DFT results

Y2Ru3Li in R-3m, no. 166 was studied in BEEF-vdW, where its formation enthalpy equals -0.20 eV atom⁻¹. Within DFT (LDA), In3PtAu2 in P4/mmm, no. 123 (remark: doubtful: it includes the strain energy of another functional's geometry) is found to have a formation enthalpy of -0.21 eV atom⁻¹. MgCdSn2O4 in Pmm2 was studied in DFT (LDA) (remark: doubtful: it includes the strain energy of another functional's geometry), where its formation enthalpy equals -1.62 eV atom⁻¹. Within DFT (PBEsol), PbS2 in I4/mcm, no. 140 is found to have a formation enthalpy of -0.35 eV atom⁻¹. Within MACE-MPA-0 (machine-learned potential), GaNbO4 in P1, no. 1 (ordered P1 structure with 59% unlike-atom pairs) is found to have a formation enthalpy of -2.36 eV atom⁻¹. Within DFT (PBEsol), Ga2AlPAs2 in P3m1 is found to have a formation enthalpy of -0.38 eV atom⁻¹. Within DFT (r2SCAN), SrMg2Sb2O8 in P-3, no. 147 is found to have a formation enthalpy of -2.19 eV atom⁻¹. Within MS-PBEl, IrCo4Ni in P3m1, no. 156 (remark: doubtful: it includes the strain energy of another functional's geometry) is found to have a formation enthalpy of 0.05 eV atom⁻¹. TaNb3Au8 in Immm, no. 71 was studied in SevenNet-0 (machine-learned potential), where its formation enthalpy equals -0.09 eV atom⁻¹. HfZrTaNbSn2 in Aem2, no. 39 was studied in rev-vdW-DF2 (remark: doubtful: it includes the strain energy of another functional's geometry), where its formation enthalpy equals -0.33 eV atom⁻¹. Within DFT (r2SCAN), InGaPAs in Cm is found to have a formation enthalpy of -0.39 eV atom⁻¹. AgC4As3 in Ima2, no. 46 was studied in r2SCAN+rVV10 (remark: doubtful: it includes the strain energy of another functional's geometry), where its formation enthalpy equals 0.80 eV atom⁻¹. Within vdW-DF, PdHBr6 in C2/m is found to have a formation enthalpy of -0.42 eV atom⁻¹. SrAg4Ge3 in P4/mmm, no. 123 was studied in PBEsol+D3(BJ) (remark: doubtful: it includes the strain energy of another functional's geometry), where its formation enthalpy equals -0.16 eV atom⁻¹. Fe3Co4Sn2 in P-3m1, no. 164 was studied in DFT (LDA) (remark: doubtful: it includes the strain energy of another functional's geometry), where its formation enthalpy equals 0.04 eV atom⁻¹. LaPdGa in P-6m2, no. 187 was studied in PET-OMAD-S (machine-learned potential) (remark: doubtful: it relaxed to a cell whose proportions differ from the given one's by over 8%), where its formation enthalpy equals -0.84 eV atom⁻¹. AcAgTeO6 in P312, no. 149 was studied in DFT (r2SCAN) (remark: doubtful: the cells may be in different spin or electronic states, so their differences needn't come from the stated change), where its formation enthalpy equals -1.63 eV atom⁻¹. LuFeSi in Cmcm, no. 63 was studied in DFT (PBEsol), where its formation enthalpy equals -0.63 eV atom⁻¹. Experiment gives CaMoO3 (Pnma) a formation enthalpy of -1238 kJ/mol, or -2.566 eV/atom. Within WC, CaMoO3 in I4/mcm (remark: doubtful: it includes the strain energy of another functional's geometry) is found to have a formation enthalpy of -2.45 eV atom⁻¹. Mg3Cu4Al in I4/mmm, no. 139 was studied in DFT (PBEsol), where its formation enthalpy equals -0.12 eV atom⁻¹. Within DFT (r2SCAN), In3GaNAs3 in R3m is found to have a formation enthalpy of -0.04 eV atom⁻¹. Within DFT (PBEsol), RhIn2 in Fddd, no. 70 is found to have a formation enthalpy of -0.37 eV atom⁻¹. MgHgSn2P4 in I-4 was studied in DFT (LDA) (remark: doubtful: it includes the strain energy of another functional's geometry), where its formation enthalpy equals -0.15 eV atom⁻¹. Within AM05, LaPdAl in P-6m2 is found to have a formation enthalpy of -0.66 eV atom⁻¹.